DFT results

- Au1 Fr1 H2 (No. 166): r2SCAN+rVV10 average electron effective mass 0.38 mₑ
- Bi1 Dy1 Na2 Se4 (No. 10): r2SCAN+rVV10 average electron effective mass 0.32 mₑ
- CaPtV2O8 (P-3m1): r2SCAN average electron effective mass 2.70 mₑ
- C14H15N3OS (No. 4): r2SCAN+rVV10 average electron effective mass 3.60 mₑ
- C7H13O8N (No. 1): r2SCAN+rVV10 average electron effective mass 5.60 mₑ
- Tb2S3 (Pnma): r2SCAN average electron effective mass 0.46 mₑ
- F7 Fr1 Tl2 (No. 65): r2SCAN average electron effective mass 0.41 mₑ
- As1 Cu1 O4 (No. 82): r2SCAN average electron effective mass 11.00 mₑ
- Ca1 S6 Sr1 (No. 5): r2SCAN average electron effective mass 1.00 mₑ
- Mo1 Te4 V1 (No. 187): r2SCAN+rVV10 average electron effective mass 1.40 mₑ
- Ga3 Na3 O8 Pt1 (No. 166): r2SCAN average electron effective mass 0.94 mₑ
- Ba4 O18 Sb3 Sr2 Y3 (No. 1): r2SCAN average electron effective mass 0.46 mₑ
- Li2Fe2O(PO4)2F (P1): r2SCAN+U average electron effective mass 21.00 mₑ
- Ba2 Ca1 Cu1 F14 Ni2 (No. 9): r2SCAN+U average electron effective mass 23.00 mₑ
- Ag1 Cs2 F6 Mg1 (No. 123): r2SCAN average electron effective mass 0.68 mₑ
- Se4 Te1 Zr1 (No. 10): r2SCAN+rVV10 average electron effective mass 0.42 mₑ
- Rb2RuBr6 (Fm-3m): r2SCAN+rVV10 average electron effective mass 2.10 mₑ
- Co2 K2 O6 Pa1 (No. 1): r2SCAN+U average electron effective mass 12.00 mₑ
- Br2 Te1 (No. 1): r2SCAN+rVV10 average electron effective mass 0.91 mₑ
- Er1 K1 S2 (No. 166): r2SCAN+rVV10 average electron effective mass 0.54 mₑ
- H1 Nb1 Po2 (No. 160): r2SCAN+rVV10 average electron effective mass 0.50 mₑ
- As1 Gd2 Li1 S2 (No. 71): r2SCAN average electron effective mass 0.39 mₑ
- SrMgF4 (Cmc21): r2SCAN average electron effective mass 0.58 mₑ
- Fe1 I1 O6 Pb1 (No. 149): r2SCAN average electron effective mass 4.60 mₑ
- KH4C2PO6 (No. 4): r2SCAN average electron effective mass 12.00 mₑ
- Br4 Cl2 Se1 Tl2 (No. 139): r2SCAN+rVV10 average electron effective mass 0.41 mₑ
- Ce1 Na3 S6 Sm2 (No. 12): r2SCAN average electron effective mass 0.73 mₑ
- Cs1 H1 O5 Si2 (No. 62): r2SCAN average electron effective mass 0.50 mₑ
- C26H32N10NiS2 (No. 2): r2SCAN+rVV10 average electron effective mass 47.00 mₑ
- Hf1 N2 Se1 Th1 (No. 11): r2SCAN average electron effective mass 1.10 mₑ
- K2CeAg2Se4 (C2/m): r2SCAN+rVV10 average electron effective mass 27.00 mₑ
- C12H6O4·2H2O (No. 2): r2SCAN+rVV10 average electron effective mass 5.20 mₑ